DFT results

With r2SCAN, we obtain for SiGe (#164) an energy relative to the zinc blende structure of 13.25 meV/atom.